Calculations on a surface Ir atom (bonded to 9 Ir, and to Zr of the adsorbate; 0.1 Å above the adsorbate-free surface's top heavy atom) beside reacted ZrCp(NMe2)3 (split into C9H17N2Zr (on Ir) and C2H6N (on Ir)) on adsorbate-free Ir(111) (coverage 0.98 per nm²) with RPBE ΔSCF on r²SCAN+rVV10 geometries (remark: its lab check passed, but had no case like this; other products may be lower) yield a core-level Ir 4f7/2 binding energy (from the Fermi level, calibrated to one measured line) of 60.36 eV and a core-level Ir 4f7/2 binding-energy shift (relative to the substrate's own line) of -0.44 eV.